First-principles data

We ran r2SCAN on the (10-10) surface of trigonal AuPd2InSn2 (space group P-3m1, No. 164) (7.9 Å film) and found that its surface energy is 0.53 J/m^2. We ran r2SCAN+D3(BJ) on hafnium incorporated on the gallium sublattice (Hf_Ga) (site 2 of 2) in 3R-GaSe (1 in 14) and found that its substitution energy is 1.07 eV. When the (010) surface of Be2HgZnS4 (space group Cm) (9.2 Å film) is calculated with r2SCAN, the electron affinity is 3.61 eV. When tetragonal ZrIr2Cu (space group P4/mmm, No. 123) is calculated with rev-vdW-DF2, the N(E) within ~0.4 eV of EF is 0.707 states/eV per atom. When monoclinic Ba2GeO2S2 (space group P2_1/m, No. 11) is calculated with MACE-MPA-0+D3(BJ) (machine-learned potential), the formation energy per atom is -2.12 eV atom⁻¹. When the (11-20) surface of trigonal Ir3Si2 (space group P-3m1, No. 164) (4.0 Å film) is calculated with r2SCAN, the vacuum work function is 5.22 eV. When V4Ru3Co (space group P4/mmm) is calculated with MACE-MPA-0 (machine-learned potential), the min. optical phonon freq. at Γ (imag. as negative) is 82.89 cm^-1. When the (001) surface of GaAl4N5 (space group Immm) (14.4 Å film) is calculated with LDA (remark: doubtful: it includes the strain energy of another functional's geometry), the surface energy is 3.47 J/m^2. We ran PBEsol+SOC on Si substituting for Al in MnCu2Al Heusler alloy (space group Fm-3m) (25% Si) and found that its net spin magnetisation per cell is 14.12 μ_B, its maximum site-projected spin moment is 3.446 μ_B and its largest single-atom μ_orb (magnitude) is 0.005 μ_B. When cadmium incorporated on the indium sublattice (Cd_In) (site 2 of 4) in monoclinic ordered In0.5Al0.5P0.375As0.625 (space group Cm, No. 8) (1 in 8) is calculated with r2SCAN, the lattice parameter along the a axis is 13.59 Å, the unit cell dimension b is 4.061 Å, the length of lattice vector c is 14.37 Å, the average nearest-neighbor distance at the 4-coordinate dopant site is 2.615 Å and the atomic volume change ΔΩ/Ω0 is -0.189 %. We ran HSE06 on the (100) surface of tetragonal MnAg3Se4 (space group I-42m, No. 121) (5.8 Å film) and found that its maximum site-projected spin moment is 3.622 μ_B. When orthorhombic LaInAl (space group Pnma, No. 62) is calculated with HSE06, the formation energy per atom is -0.58 eV atom⁻¹. We ran HISS on the (10-10) surface of AlSiO3 (space group P-31m) (16.4 Å film) and found that its VBM depth below vacuum is 7.22 eV. When the (110) surface of monoclinic Ir2Co2NiAl5 (space group P2/m, No. 10) (7.9 Å film) is calculated with BEEF-vdW, the vacuum work function is 4.62 eV. When a slab cut parallel to the (010) plane of CsRbTlBi (about 9 Å thick (on the ordered crystal's own axes), with K for the outermost Rb) is calculated with PBEsol, the theoretical bandgap is 0.00 eV. We ran HSE06 on the (001) surface of monoclinic K2Na2ThO4 (space group C2/m, No. 12) (14.2 Å film) and found that its average nearest-neighbor distance ⟨dNN⟩ is 2.378 Å, its separation of the film's two opposite outermost atomic planes is 12.49 Å and its shortest interatomic distance is 2.207 Å. We ran r2SCAN on the (10-10) surface of trigonal InGa3Al2N6 (space group P31m, No. 157) (14.5 Å film) and found that its VBM depth below vacuum is 6.13 eV. We ran EV93 on the (11-20) surface of Pb4CdS3Se2 (space group R3m) (4.2 Å film) and found that its VBM depth below vacuum is 4.49 eV. We ran SOGGA on the (10-10) surface of hexagonal Zr3Pt2PdZn3 (space group P-62m, No. 189) (18.6 Å film) and found that its vacuum work function is 4.00 eV. We ran HSE06 on Pt substituting for V in tetragonal zircon BiVO4 (space group I41/amd) (1 in 6) and found that its theoretical energy gap between occupied and unoccupied states is 1.011 eV, its net spin magnetisation per cell is 1 μ_B and its maximum site-projected spin moment is 0.312 μ_B. We ran WC on iodine incorporated on the bromine sublattice (I_Br) in tetragonal Cs2SnBr2Cl4 (space group I4/mmm, No. 139) (1 in 8) and found that its substitution energy is 0.48 eV. When the (11-20) surface of hexagonal Co3Al (space group P-6m2, No. 187) (5.1 Å film) is calculated with WC, the net spin moment is 1.08 μB per atom. We ran HISS on orthorhombic AgIn2SbTe2 (space group Cmc2_1, No. 36) and found that its theoretical lowest direct bandgap is 0.714 eV. We ran HSE06 on a neutral manganese vacancy defect (Vac_Mn) (site 1 of 2) in tetragonal Mn3PtN (space group P-4m2, No. 115) (40-atom cell, from the pure elements) (remark: doubtful: it includes the strain energy of another functional's geometry) and found that its energy of formation is 1.55 eV.